Calculated properties

Q: What does ωB97X-D3(BJ) give for gaseous POF⁻ (doublet, anion of: fluorooxophosphorus)?
A: The harmonic wavenumber (mode 1 of 3 in ascending order) is 362 cm-1, the harmonic wavenumber (mode 2 of 3 in ascending order) is 622 cm-1 and the harmonic wavenumber (mode 3 of 3 in ascending order) is 1139 cm-1.

Q: What does r2SCAN meta-GGA give for Si on Ga's site next to interstitial O in InGaZnO4 in P2/m (Ga and Zn ordered in rows, charge -1, C1 symmetry, local vibrational mode: the 4th highest of 4, mainly a stretch of O-Si) (remark: its lab check passed, but had no case like this)?
A: The harmonic wavenumber is 752 cm-1, the harmonic wavenumber (³⁰Si in place of ²⁸Si at the defect's Si) is 747 cm-1 and the harmonic wavenumber (¹⁸O in place of ¹⁶O at an O 1.72 Å from the defect's Si) is 730 cm-1.

Q: What does r2SCAN meta-GGA give for a Mg(Si) center in β-Si3N4 (charge -1, Cs symmetry, local vibrational mode: the 3rd highest of 3, mostly of atoms other than the defect's Mg, in a phonon gap) (remark: its lab check passed, but had no case like this; may lie within the host's longitudinal optical band)?
A: The harmonic wavenumber is 758 cm-1 and the harmonic wavenumber (²⁶Mg in place of ²⁴Mg at the defect's Mg) is 756 cm-1.

Q: What does HSE06 at r²SCAN's lattice give for the C(i)–O(i) pair in diamond cubic Si in Fd-3m, No. 227 (charge 0, Cs symmetry, local vibrational mode: the highest of 5)?
A: The harmonic wavenumber (64-site cell, one k-point) is 1152 cm-1.

Task: estimate the r2SCAN meta-GGA result for the B(Si)–C(Si) pair in low quartz (SiO2) (charge 0, C1 symmetry, local vibrational mode: the 4th highest of 6) (remark: its lab check passed, but had no case like this; may lie within the host's longitudinal optical band).
Answer: harmonic wavenumber 1269 cm-1 and harmonic wavenumber (¹³C in place of ¹²C at the defect's C) 1247 cm-1

Q: What does ωB97X-D3(BJ) give for gaseous CH2F⁺ (singlet, cation of: fluoromethyl radical)?
A: The harmonic wavenumber (mode 1 of 6 in ascending order) is 1249 cm-1, the harmonic wavenumber (mode 2 of 6 in ascending order) is 1294 cm-1, the harmonic wavenumber (mode 3 of 6 in ascending order) is 1450 cm-1, the harmonic wavenumber (mode 4 of 6 in ascending order) is 1618 cm-1, the harmonic wavenumber (mode 5 of 6 in ascending order) is 3061 cm-1 and the harmonic wavenumber (mode 6 of 6 in ascending order) is 3223 cm-1.

Task: estimate the DFT (PBEsol) result for the band of the Ru-N stretch of NH2 bonded to N and Ru (mixed with the skeletal bend at NH bonded to N and two Ru; one mode per cell) at the reacting site after the step N2H4 → NHNH2* + H* (N2H4 dissociates at a bond to H) on bare Ru(0001) (1.0 nm² cell) (remark: such values missed their lab check in r2SCAN+rVV10; the product may have lower forms).
Answer: harmonic wavenumber 426 cm-1

Q: What does r²SCAN+rVV10 give for the band of the bend of OH bonded to Hf (mixed with the torsion of OH bonded to Hf; 2 modes per cell) at the reacting site before the step Mo(CO)6 → Mo(CO)5* + CO on hydroxylated monoclinic HfO2(-111) slab carrying 2.3 bridging and 2.3 terminal OH groups per square nanometer (simulation cell of 1.3 nm²) (remark: such values missed their lab check in r2SCAN+rVV10; less sure, as it couples to atoms that were held)?
A: The harmonic wavenumber (intensity-weighted mean) is 704 cm-1 and the harmonic wavenumber with D in place of H is 552 cm-1.